Cd3ZnTe2Se2 (Pm), P1 order with 58% unlike pairs by PET-OMAD-S (machine-learned potential) => transverse speed of sound in a polycrystal 1.674 km/s, elastic Debye temperature 181.3 K
Fe2GaLa (P6_3/mmc, #194) by HSE06 => transverse speed of sound in a polycrystal 2.555 km/s, elastic Debye temperature 307.3 K
PbBi2HfO6 (R3) by PBEsol (remark: doubtful: two programs disagree under PBEsol) => transverse speed of sound in a polycrystal 1.291 km/s, elastic Debye temperature 174.9 K
Cr4IrCoSi2 (P-4m2) by PBEsol (remark: doubtful) => transverse speed of sound in a polycrystal 2.876 km/s, elastic Debye temperature 425.6 K
SiSn (Pnnm, #58) by PBEsol => transverse speed of sound in a polycrystal 2.908 km/s, elastic Debye temperature 321.3 K
CsCuSe (Cmcm, #63) by r²SCAN => transverse speed of sound in a polycrystal 1.194 km/s, elastic Debye temperature 119.8 K
Ta5WCo4 (P4/mmm), on the lattice of Ta5WMo4 by PBEsol => transverse speed of sound in a polycrystal 1.862 km/s, elastic Debye temperature 245.4 K
AlMn5Si2 (I4/mmm, #139) by PBEsol => transverse speed of sound in a polycrystal 3.910 km/s, elastic Debye temperature 582.4 K
Br5Cs2Ni (P4/mmm, #123) by HSE06 => transverse speed of sound in a polycrystal 1.232 km/s, elastic Debye temperature 120.6 K
Rb2KCu3Bi2 (R-3m) by PBEsol => transverse speed of sound in a polycrystal 1.134 km/s, elastic Debye temperature 121.3 K
F2HTl (R-3m, #166) by HSE06 => transverse speed of sound in a polycrystal 0.839 km/s, elastic Debye temperature 104.0 K
CaINSr (P-3m1, #164) by HSE06 => transverse speed of sound in a polycrystal 2.581 km/s, elastic Debye temperature 292.5 K
Co3InY3 (Cmcm, #63) by PBEsol => transverse speed of sound in a polycrystal 2.208 km/s, elastic Debye temperature 275.8 K
Ge2InO7Sc (C2/m, #12), C2 ordering, 67% unlike pairs by MACE-MPA-0 (machine-learned potential) => transverse speed of sound in a polycrystal 3.248 km/s, elastic Debye temperature 459.0 K
LuMg3N3O3Sc2 (C2/m, #12) by r²SCAN => transverse speed of sound in a polycrystal 5.125 km/s, elastic Debye temperature 756.6 K
In2Al4As5P (P3m1) by r²SCAN => transverse speed of sound in a polycrystal 3.010 km/s, elastic Debye temperature 344.8 K